Calculated properties

[PBE] γ-tungsten trioxide: shortest O–neighbor distance in the first coordination shell = 1.786 Å, maximum distance from O to its first-shell neighbors = 1.924 Å
[PBEsol] MoO6W (P21, No. 4): shortest O–neighbor distance in the first coordination shell = 1.736 Å, maximum distance from O to its first-shell neighbors = 2.038 Å
[PBEsol] GeN2OSi (Cc, No. 9): shortest O–neighbor distance in the first coordination shell = 1.630 Å, maximum distance from O to its first-shell neighbors = 1.768 Å
[PBEsol] Li2Mn2CoO8 (C2/m) (remark: doubtful): shortest O–neighbor distance in the first coordination shell = 1.822 Å, maximum distance from O to its first-shell neighbors = 1.969 Å
[PBEsol] CoFeO4, 2D form, in-plane strain: +2%, biaxial (remark: doubtful): shortest O–neighbor distance in the first coordination shell = 1.854 Å
[PBE] Pb6OTe5 (C2/m): shortest O–neighbor distance in the first coordination shell = 2.287 Å, maximum distance from O to its first-shell neighbors = 2.287 Å
[PBEsol] O10Ta3V (Amm2, No. 38), strained +3% in shear between [001] and [100] (remark: doubtful): shortest O–neighbor distance in the first coordination shell = 1.679 Å
[r2SCAN] O5TaV (Pm, No. 6), at 4.5 GPa (remark: doubtful): shortest O–neighbor distance in the first coordination shell = 1.667 Å, maximum distance from O to its first-shell neighbors = 2.107 Å
[PBEsol] fergusonite lanthanum niobate (C2/c, No. 15): shortest O–neighbor distance in the first coordination shell = 1.855 Å, maximum distance from O to its first-shell neighbors = 1.927 Å
[PBE] HfMoO5 (Pm): shortest O–neighbor distance in the first coordination shell = 1.775 Å, maximum distance from O to its first-shell neighbors = 2.184 Å
[PBEsol] O6Se2Ti (P21/c, No. 14): shortest O–neighbor distance in the first coordination shell = 1.709 Å, maximum distance from O to its first-shell neighbors = 1.920 Å
[PBE] vanadium dioxide(B) (C2/m, No. 12): shortest O–neighbor distance in the first coordination shell = 1.693 Å, maximum distance from O to its first-shell neighbors = 2.107 Å
[LDA] O8Ti3W (Cm, No. 8): shortest O–neighbor distance in the first coordination shell = 1.872 Å, maximum distance from O to its first-shell neighbors = 2.121 Å
[PBEsol] AlGaO6Sc2 (Cm, No. 8): shortest O–neighbor distance in the first coordination shell = 1.747 Å, maximum distance from O to its first-shell neighbors = 2.172 Å
[r2SCAN] BaO6SrZr2 (Pmm2, No. 25), biaxially strained by +1.5% in the (001) plane (remark: doubtful): shortest O–neighbor distance in the first coordination shell = 2.065 Å
[r2SCAN] Ge3O8Si (C2, No. 5): shortest O–neighbor distance in the first coordination shell = 1.622 Å, maximum distance from O to its first-shell neighbors = 1.750 Å
[PBE] Ga4SnO8 (C2/m): shortest O–neighbor distance in the first coordination shell = 1.855 Å, maximum distance from O to its first-shell neighbors = 2.122 Å
[PBE] NbO8V2W (P2/m, No. 10): shortest O–neighbor distance in the first coordination shell = 1.932 Å, maximum distance from O to its first-shell neighbors = 2.031 Å
[PBE] O20RuTiV4W2 (Pm, No. 6): shortest O–neighbor distance in the first coordination shell = 1.678 Å, maximum distance from O to its first-shell neighbors = 2.006 Å
[PBEsol] GeHfO4 (P21/m, No. 11): shortest O–neighbor distance in the first coordination shell = 1.733 Å, maximum distance from O to its first-shell neighbors = 2.120 Å
[PBEsol] high-temperature trivanadium pentoxide (C2/c, No. 15): shortest O–neighbor distance in the first coordination shell = 1.836 Å, maximum distance from O to its first-shell neighbors = 2.109 Å
[PBE] HfO8Ti3 (P2, No. 3): shortest O–neighbor distance in the first coordination shell = 1.869 Å, maximum distance from O to its first-shell neighbors = 2.178 Å
[PBEsol] CdCu2O4Sn (C2/m, No. 12): shortest O–neighbor distance in the first coordination shell = 1.827 Å, maximum distance from O to its first-shell neighbors = 2.265 Å
[PBE] clinopyroxene MgGeO3 (C2/c) (remark: doubtful): shortest O–neighbor distance in the first coordination shell = 1.727 Å
[LDA] ZnTiWO6 (Cm): shortest O–neighbor distance in the first coordination shell = 1.749 Å, maximum distance from O to its first-shell neighbors = 2.147 Å
[PBEsol] Nb3WO8 (P2/m): shortest O–neighbor distance in the first coordination shell = 1.961 Å, maximum distance from O to its first-shell neighbors = 2.074 Å
[PBE] NbO8Ti3 (P2/m, No. 10): shortest O–neighbor distance in the first coordination shell = 1.947 Å, maximum distance from O to its first-shell neighbors = 2.047 Å
[PBEsol] theta-alumina: shortest O–neighbor distance in the first coordination shell = 1.769 Å, maximum distance from O to its first-shell neighbors = 2.005 Å